AlGa3Ge4O14 (P1) by DFT (PBEsol) -> formation enthalpy -1.95 eV atom⁻¹
Mo2VSe2Te4 (P3m1), +2% biaxial strain in the (0001) plane, other dimensions held by r²SCAN+rVV10 -> mean NN distance 2.670 Å, minimum first-shell distance around Mo 2.724 Å, longest Mo–neighbour distance in the first coordination sphere 2.728 Å
Mn2Rh3Ge (P-3m1), at 6 GPa by r²SCAN+rVV10 -> magnetic moment per atom 1.51 μB per atom
NbMnNi2 (I4/mmm), on the lattice of MoMnNi2 by OFR2 -> DOS near EF (about ±0.2 eV) 0.658 states/eV per atom, Fermi-surface average of vF 3.799 10⁵ m/s, spin polarization near EF -39.22 %, highest spin magnetic moment among all atomic sites 2.367 μ_B
BaSc2SnO6 (P4/mmm) by DFT (PBEsol) -> computed VBM–CBM gap 0.00 eV
Ca2Ti2O5 (P4/mmm) by hybrid DFT (HSE06) -> DOS near EF (about ±0.2 eV) 0.112 states/eV per atom
C11H15AuCl2N2O2 (P1) by r²SCAN+D3(BJ)-ATM -> harmonic average of the effective mass of holes over crystal directions 4.022 m₀
Rb2CaMgBi2 (P-4m2) by hybrid DFT (HSE06) -> computed direct band gap 1.098 eV, harmonic average of the effective mass of holes over crystal directions 0.679 m₀, shear modulus (VRH average) 10.69 GPa, Young's modulus (Voigt–Reuss–Hill average) 26.70 GPa, elastic stiffness c11 37.78 GPa, elastic stiffness c12 6.21 GPa
TiNbAlC (P63mc) by DFT (r2SCAN) -> crystallographic density Dx 5.272 g/cm^3, mean NN distance 2.317 Å
TiTaCr4 (F-43m) by rev-vdW-DF2 -> computed VBM–CBM gap 0.00 eV
Sn2BiScSe2S3 (Cm), +3.6% biaxial strain in the (001) plane by DFT (PBEsol) -> average volume per atom 26.9 Å^3/atom
BaAl2ZrO6 (R32) by DFT (LDA) -> computed direct band gap 3.143 eV
VSe (P63/mmc), +2.4% biaxial strain in the (10-10) plane by DFT (r2SCAN) (remark: not the ground state) -> c-axis length 6.347 Å, crystallographic density Dx 5.441 g/cm^3, mean NN distance 2.686 Å, minimum first-shell distance around Se 2.686 Å, longest Se–neighbour distance in the first coordination sphere 2.718 Å, ε⊥ (normal to the (10-10) plane) -1.872 %; vs experiment: unstrained VSe (NiAs type, P63/mmc): a = 3.58, c = 5.977 Å
ordered Bi2Se0.5Te2.5 (Imm2) by DFT (r2SCAN) -> formation enthalpy -0.07 eV atom⁻¹
UCoSb2 (P4/nmm) by DFT (LDA) (remark: not the ground state; doubtful) -> average volume per atom 19.7 Å^3/atom
Sr2Ni3Sb4 (P-4m2) by WC (remark: doubtful: it includes the strain energy of another functional's geometry) -> formation enthalpy -0.56 eV atom⁻¹